Computed values

GaCoSc2Ge in C2/m by DFT (r2SCAN) => ⟨dNN⟩ (Ga site, 9-fold coordination) 2.718 Å
Ge4SiC3 in R3m by LAK => calculated E_gap 0.0 eV
Mg5HgS4Se2 in P3m1, -4.5% biaxial strain in the (11-20) plane by DFT (r2SCAN) => cell volume per atom 23 Å³ per atom
In2TeSe in P3m1 by BEEF-vdW => heat of formation -0.4 eV per atom
Cd4Pd3 in Immm by DFT-PBEsol => density ρ 10.68 g/cm3, mean NN distance 2.807 Å, cell length a 3.045 Å, cell length b 3.620 Å, c 21.71 Å, ⟨dNN⟩ (Cd site, 12-fold coordination) 2.919 Å
Zn3CdS3Te in R3m by Stillinger-Weber (force field) => c44 30.62 GPa, Poisson's ratio (Voigt–Reuss–Hill average) 0.309, isotropic aggregate VP 4.964 km/s, transverse elastic wave velocity in the polycrystal 2.611 km/s, θD from elastic constants 304.8 K
HfS2 in R-3m by rVV10 => cell volume per atom 25 Å³ per atom
BeCaO2 in I-42d by DFT (r2SCAN) => heat of formation -2.9 eV per atom